| compound | symmetry | case | functional | remark | result |
|---|---|---|---|---|---|
| cubic scandium oxide | Ia-3 | magnesium–nitrogen complex (MgSc–NO) | HSE | shallow levels aren't counted | lowest stable charge -2 e |
| orthorhombic PbBa | Cmcm | (0 1 0) face, Ba-terminated, with Pb beneath | r²SCAN | - | tensile surface stress averaged over directions 0.4 N/m |
| orthorhombic LiVO(PO4) (lithium vanadyl phosphate) | Pnma | (0 0 1) face, terminated by a half-occupied layer of O, with V, O, P, Li2O4, P, O, V and 4 O beneath | r2SCAN+U | - | outer atoms move out from slab middle (O) 0.00 Å |
| Nb3Sn0.5Rh0.5 | Pm-3n | randomly mixed alloy | r²SCAN | - | mean nearest neighbour distances (Nb–Sn) 2.95 Å; mean nearest neighbour distances (Nb–Rh) 2.89 Å |
| WMoS4 | P-3m1 | (0001) surface, ending in S over W, S, S and Mo, from the bulk band edges | r2SCAN+rVV10 | - | electron affinity 4.37 eV |
| LiSc3Cl8 | R-3m | - | r2SCAN+rVV10 | - | magnetic moment 0.00 μB/atom |
| tetragonal Sr4SbAsO | I4mm | self-localized hole | r2SCAN+rVV10 | no self-trapped carrier was found | trapping energy 0.00 eV |
| rhombohedral AlCdAsSe | R3m | arsenic vacancy (VAs) | DD-RSH-CAM | further charges may be stable | transition level above valence band (+3/+1) 0.73 eV; transition level below conduction band (+3/+1) 1.61 eV; transition level above valence band (+1/0) 1.44 eV; transition level below conduction band (+1/0) 0.90 eV; transition level above valence band (0/-1) 1.75 eV; transition level below conduction band (0/-1) 0.59 eV |
| Zn0.125Mg0.875SiP2 | I-42d | randomly mixed alloy | r²SCAN | - | mixing energy 5.5 meV/atom; interaction parameter 0.200 eV per shared site; density 2.40 g/cm³; volume above Vegard's law 0.0 % |
| La2Rh3Si5 | Ibam | neutral La vacancy, La-rich | r²SCAN | - | unrelaxed formation energy 5.08 eV; change of net moment 0.0 μB |
| TiFeIrAl | F-43m | interstitial H | HSE | - | transition level above valence band (+1/0) 0.69 eV; transition level below conduction band (+1/0) 0.93 eV |
| rock-salt sodium iodide | - | iodine vacancy (V_{I}) diffusion, q = +1 | CCSD(T) embedded in RPA+ | - | migration barrier (one hop, over the shortest distance, 4.57 Å) 0.78 eV |